Na3HoCl6 (space group R3); DFT (r2SCAN); mass density: 2.87 g/cm3; energy above the convex hull of competing phases: -8 meV atom⁻¹